DFT results

[r²SCAN] Pd5AuAgIn5 (Cm), +0.5% biaxial strain in the (100) plane: average DOS within approximately ±0.4 eV of the Fermi level = 0.371 states/eV per atom, E_strain = 0.616 meV atom⁻¹, average in-plane stress (tensile positive) = 0.876 GPa
[r²SCAN] Pd6CuAuIn2 (#2), ε_biax = +0.8% in the (001) plane: average DOS within approximately ±0.4 eV of the Fermi level = 0.382 states/eV per atom, E_strain = 1.663 meV atom⁻¹, average in-plane stress (tensile positive) = 2.020 GPa
[PBEsol] PbPr2Sc2O7 (#139): average DOS within approximately ±0.4 eV of the Fermi level = 0.981 states/eV per atom, electron spin polarization in an energy window around EF = 97.49 %, maximum local spin moment = 1.872 μB
[r2SCAN+D3(BJ)] TaSeS (#164): average DOS within approximately ±0.4 eV of the Fermi level = 0.479 states/eV per atom
[r²SCAN] Ir3CuZn4 (#47): average DOS within approximately ±0.4 eV of the Fermi level = 0.398 states/eV per atom, ΔE relative to the I4/mmm configuration = -5.477 meV atom⁻¹
[r²SCAN] CaCu2O3 (Pmmn): average DOS within approximately ±0.4 eV of the Fermi level = 0.281 states/eV per atom
[r²SCAN] W4Ta3Mo9 (#221), ε_biax = +1.6% in the (110) plane: average DOS within approximately ±0.4 eV of the Fermi level = 0.435 states/eV per atom, E_strain = 9.895 meV atom⁻¹, average in-plane stress (tensile positive) = 6.538 GPa
[rVV10] Hf3TaS2Te5Se (Pm), -3% biaxial strain in the (010) plane: average DOS within approximately ±0.4 eV of the Fermi level = 0.411 states/eV per atom, E_strain = 11.57 meV atom⁻¹, average in-plane stress (tensile positive) = -2.362 GPa
[HSE06] BaNb5O8 (#83): average DOS within approximately ±0.4 eV of the Fermi level = 0.127 states/eV per atom
[r²SCAN] SrMoFeP2 (I-4m2), spins 120° spiral: average DOS within approximately ±0.4 eV of the Fermi level = 0.469 states/eV per atom, maximum local spin moment = 2.458 μB
[r²SCAN] Pt6FeIr (#164), at the lattice parameters of Rh6FeIr: average DOS within approximately ±0.4 eV of the Fermi level = 1.077 states/eV per atom, electron spin polarization in an energy window around EF = -13.00 %, maximum local spin moment = 3.422 μB
[PBEsol] MoW3NiSi7 (#25): average DOS within approximately ±0.4 eV of the Fermi level = 0.537 states/eV per atom
[r²SCAN] Y6O3N2 (C2/m), on the lattice of Sc6O3N2: average DOS within approximately ±0.4 eV of the Fermi level = 0.278 states/eV per atom
[PBEsol] HfZr5N6 (#189), at the lattice parameters of HfZr5O6: average DOS within approximately ±0.4 eV of the Fermi level = 0.504 states/eV per atom, G_Hill = 86.77 GPa, aggregate Young's modulus Y (VRH) = 231.9 GPa, second-order elastic constant C11 = 312.4 GPa, second-order elastic constant C12 = 222.8 GPa, second-order elastic constant C13 = 148.2 GPa
[mBEEF] LaMn2GeSi (#107), AFM, alternating (110) planes: average DOS within approximately ±0.4 eV of the Fermi level = 0.641 states/eV per atom, maximum local spin moment = 3.287 μB
[HLE17] HfTaO4 (#129): average DOS within approximately ±0.4 eV of the Fermi level = 0.728 states/eV per atom
[HSEsol] Ni2PdAuSn2 (#129): average DOS within approximately ±0.4 eV of the Fermi level = 0.423 states/eV per atom
[LDA] Ti8AgPdZn2 (I4/mmm): average DOS within approximately ±0.4 eV of the Fermi level = 0.818 states/eV per atom
[TM] Zr3Pt2Ni (P21/m): average DOS within approximately ±0.4 eV of the Fermi level = 0.756 states/eV per atom
[SOGGA] HfNb6C2N5 (#44): average DOS within approximately ±0.4 eV of the Fermi level = 0.416 states/eV per atom
[TASK] ordered Hf0.25Zr0.75Se1.5Te0.5 (#156), P = 4.5 GPa: average DOS within approximately ±0.4 eV of the Fermi level = 0.144 states/eV per atom
[r²SCAN] Sc3Ni2Cu (P-3m1), -2.4% biaxial strain in the (0001) plane: average DOS within approximately ±0.4 eV of the Fermi level = 0.644 states/eV per atom, E_strain = 11.20 meV atom⁻¹, average in-plane stress (tensile positive) = -4.669 GPa
[v2-sregTM] V4GaB (P4/mcc): average DOS within approximately ±0.4 eV of the Fermi level = 0.655 states/eV per atom
[r²SCAN] Nb5Ir7 (#25), ε_biax = +1.2% in the (001) plane: average DOS within approximately ±0.4 eV of the Fermi level = 0.802 states/eV per atom, E_strain = 6.783 meV atom⁻¹, average in-plane stress (tensile positive) = 5.564 GPa
[HSE06+D3(BJ)] 1T-TiSe2 (P-3m1), at 4 GPa, started as P-3c1 (remark: doubtful): average DOS within approximately ±0.4 eV of the Fermi level = 0.163 states/eV per atom
[HSE06+D3(BJ)] HfMo3S6Te2 (P3m1): average DOS within approximately ±0.4 eV of the Fermi level = 0.112 states/eV per atom
[PBEsol+D3(BJ)] Cd3Zn3SeTe5 (P2/m), at 4.5 GPa: average DOS within approximately ±0.4 eV of the Fermi level = 0.369 states/eV per atom
[r²SCAN] Ta5W3N6 (#12): average DOS within approximately ±0.4 eV of the Fermi level = 0.377 states/eV per atom
[r²SCAN] ordered FeCo2Al0.5In0.5 (#129): average DOS within approximately ±0.4 eV of the Fermi level = 0.522 states/eV per atom, electron spin polarization in an energy window around EF = -31.22 %, maximum local spin moment = 3.005 μB
[AM05] Co3PtPd (#160), spin-restricted: average DOS within approximately ±0.4 eV of the Fermi level = 2.318 states/eV per atom
[LDA] AsS (#36): average DOS within approximately ±0.4 eV of the Fermi level = 0.431 states/eV per atom
[r2SCAN+D3(BJ)] Sr2NiO2Br2 (#139), ferromagnetic: average DOS within approximately ±0.4 eV of the Fermi level = 0.254 states/eV per atom, electron spin polarization in an energy window around EF = -62.44 %, maximum local spin moment = 1.081 μB